Formula & Symmetry & Case & Method & Remark & Result \\
\hline
antiperovskite Sm3AlC & - & - & PBEsol & - & energy to lift an f electron into the empty bands, in the Hubbard-I limit 5.0 eV \\
NaInCr2O8·2H2O & C2/m & - & r²SCAN & - & shear modulus 21 GPa; Young's modulus 54 GPa \\
Y4NiB2C3 & P4/nmm & no spin & r²SCAN & - & density 5.16 g/cm³; cohesive energy 6.14 eV/atom; states at Fermi level 0.467 per eV per atom \\
CuFe2Sn2O6(OH)4 & P21/c & - & a study of an altermagnet's splitting in HSE06 (with r2SCAN's k-mesh correction) & from a coarse k-mesh & mean altermagnetic splitting in HSE06 0.027 eV \\
MnNi2Be & P4/mmm & - & r²SCAN & - & formation energy -0.36 eV per atom \\
CsPrZnTe3 & Cmcm & - & r²SCAN & - & formation energy -1.32 eV per atom \\
ordered LiI0.5Br0.5 & Pmc21 & - & HSE06 & - & theoretical band gap 5.43 eV \\
Rb2KInF6 & R3 & - & r²SCAN & - & density 3.65 g/cm³; energy above competing phases 34 meV/atom; cohesive energy 3.95 eV/atom \\
FeNi3Al2Si2 & P1 & - & r²SCAN & - & formation energy -0.49 eV per atom \\
VOF & Pna21 & - & r2SCAN+rVV10 & - & theoretical least direct gap 0.17 eV \\
TlRh2SbO6 & R-3 & temperature: 300 & Boltzmann equation in PET-MAD, on a structure that the potential relaxed and DFT didn't & - & share of the lattice thermal conductivity that is tunnelling between modes at 300 K by the Boltzmann equation in a learned potential 2 %; share of the heat-carrying phonons' scattering that is by four-phonon collisions at 300 K by the Boltzmann equation in a learned potential 10 %; free path beyond which half of the heat is carried at 300 K by the Boltzmann equation in a learned potential 31.1 nm \\
CsNbS2 & P63/mmc & - & HSE06+D3 & - & theoretical band gap 0.38 eV \\
NaCaBi & F-43m & - & HSE06 & - & theoretical band gap 1.54 eV \\
K4Nb3O8(OH)2 & Amm2 & - & r²SCAN & - & net magnetic moment 0.00 μB per atom \\
BaTiTeO6 & P312 & - & PBE & - & net magnetic moment 0.00 μB per atom \\
Rb2GaCrCl6 & Fm-3m & - & r2SCAN+U & - & density 3.08 g/cm³; energy above competing phases 75 meV/atom \\